compound & symmetry & case & method & remark & adsorption energy of H by HSE06 [eV] \\
\hline
CaGa$_2$P$_2$(11$\bar{2}$0) & P6$_3$/mmc & slab: large & the study of adsorption in HSE06 (starting from r²SCAN+rVV10's structures) & at this coverage & -0.28 \\
Nb$_2$C(0 1 1) & Pnma & - & the study of adsorption in HSE06 (starting from r²SCAN's structures) & - & -1.335 \\